Simulation summary

| formula | symmetry | theory | result |
|---|---|---|---|
| MgZn2-type ScOs2 | - | r²SCAN | ε″ (interband, 0.5 eV) 95; ε″ (interband, 0.75 eV) 66; ε″ (interband, 1 eV) 45; ε″ (interband, 1.25 eV) 40; ε″ (interband, 1.5 eV) 37; ε″ (interband, 2 eV) 34 |
| monoclinic ZrTaS4 | C2/m, #12 | r2SCAN+rVV10 | ε″ (interband, 0.5 eV) 2.6; ε″ (interband, 0.75 eV) 2.8; ε″ (interband, 1 eV) 0.47; ε″ (interband, 1.25 eV) 0.09; ε″ (interband, 1.5 eV) 0.94; ε″ (interband, 2 eV) 7.6 |
| hexagonal BaSrAu4 | P6/mmm, #191 | r²SCAN | ε″ (interband, 0.5 eV) 34; ε″ (interband, 0.75 eV) 15; ε″ (interband, 1 eV) 5.4; ε″ (interband, 1.25 eV) 4.5; ε″ (interband, 1.5 eV) 8.0; ε″ (interband, 2 eV) 14 |
| hexagonal Zr4ZnC2Sb | P-6m2, #187 | r²SCAN | ε″ (interband, 0.5 eV) 96; ε″ (interband, 0.75 eV) 43; ε″ (interband, 1 eV) 35; ε″ (interband, 1.25 eV) 26; ε″ (interband, 1.5 eV) 20; ε″ (interband, 2 eV) 12 |
| tetragonal LuNbOs2 | P4/mmm, #123 | r²SCAN | ε″ (interband, 3 eV) 26; ε″ (interband, 5 eV) 15 |
| rhombohedral Ba2Au15In2 | R-3m, #166 | r²SCAN | ε″ (interband, 0.5 eV) 105; ε″ (interband, 0.75 eV) 58; ε″ (interband, 1 eV) 38; ε″ (interband, 1.25 eV) 24; ε″ (interband, 1.5 eV) 18; ε″ (interband, 2 eV) 11 |
| tetragonal ScNiGaN | P4/nmm, #129 | r²SCAN | ε″ (interband, 3 eV) 9.8; ε″ (interband, 5 eV) 6.9 |
| orthorhombic Y2GaBi | Cmcm, #63 | r2SCAN+rVV10 | ε″ (interband, 3 eV) 11; ε″ (interband, 5 eV) 11 |
| cubic MgCo4In | F-43m, #216 | r²SCAN | ε″ (interband, 3 eV) 9.2; ε″ (interband, 5 eV) 8.1 |
| Fe2VGa | Fm-3m | r²SCAN | ε″ (interband, 3 eV) 21; ε″ (interband, 5 eV) 8.3 |
| cubic Co5PdS8 | F-43m, #216 | r²SCAN | ε″ (interband, 3 eV) 10; ε″ (interband, 5 eV) 4.1 |
| orthorhombic LaHf2CuP4 | Cmcm, #63 | r²SCAN | ε″ (interband, 0.5 eV) 18; ε″ (interband, 0.75 eV) 16; ε″ (interband, 1 eV) 9.0; ε″ (interband, 1.25 eV) 9.2; ε″ (interband, 1.5 eV) 8.5; ε″ (interband, 2 eV) 21 |
| monoclinic Nb2PdSi2 | C2/m, #12 | r²SCAN | ε″ (interband, 0.5 eV) 66; ε″ (interband, 0.75 eV) 48; ε″ (interband, 1 eV) 37; ε″ (interband, 1.25 eV) 29; ε″ (interband, 1.5 eV) 28; ε″ (interband, 2 eV) 22 |
| monoclinic InGa | P21/m, #11 | r²SCAN | ε″ (interband, 3 eV) 8.5; ε″ (interband, 5 eV) 1.3 |
| CaCu6Zn6 | Immm | r²SCAN | ε″ (interband, 3 eV) 6.1; ε″ (interband, 5 eV) 5.4 |
| monoclinic Mo2P3 | C2/m, #12 | r²SCAN | ε″ (interband, 3 eV) 15; ε″ (interband, 5 eV) 16 |
| triclinic Ti4Nb2Mo | P-1, #2 | r²SCAN | ε″ (interband, 0.5 eV) 124; ε″ (interband, 0.75 eV) 78; ε″ (interband, 1 eV) 53; ε″ (interband, 1.25 eV) 39; ε″ (interband, 1.5 eV) 30; ε″ (interband, 2 eV) 21 |
| tetragonal Ag5Sb4 | I4/mmm, #139 | r²SCAN | ε″ (interband, 3 eV) 13; ε″ (interband, 5 eV) 4.9 |
| tetragonal ScCo2B2 | I4/mmm, #139 | r²SCAN | ε″ (interband, 0.5 eV) 35; ε″ (interband, 0.75 eV) 27; ε″ (interband, 1 eV) 18; ε″ (interband, 1.25 eV) 19; ε″ (interband, 1.5 eV) 19; ε″ (interband, 2 eV) 20 |
| tetragonal BaRuAsF | P4/nmm, #129 | r²SCAN | ε″ (interband, 0.5 eV) 1.0; ε″ (interband, 0.75 eV) 4.0; ε″ (interband, 1 eV) 3.5; ε″ (interband, 1.25 eV) 4.3; ε″ (interband, 1.5 eV) 5.7; ε″ (interband, 2 eV) 21 |
| La4BiSe2S | Imma | r2SCAN+rVV10 | ε″ (interband, 0.5 eV) 42; ε″ (interband, 0.75 eV) 18; ε″ (interband, 1 eV) 8.2; ε″ (interband, 1.25 eV) 5.1; ε″ (interband, 1.5 eV) 3.7; ε″ (interband, 2 eV) 3.4 |
| trigonal SnBiSb | P3m1, #156 | r2SCAN+rVV10 | ε″ (interband, 3 eV) 2.0; ε″ (interband, 5 eV) 1.2 |
| Pt5In3 | Cmmm | r²SCAN | ε″ (interband, 3 eV) 11; ε″ (interband, 5 eV) 7.0 |
| tetragonal YPd2Sn2 | P4/nmm, #129 | r²SCAN | ε″ (interband, 0.5 eV) 30; ε″ (interband, 0.75 eV) 27; ε″ (interband, 1 eV) 26; ε″ (interband, 1.25 eV) 19; ε″ (interband, 1.5 eV) 18; ε″ (interband, 2 eV) 10 |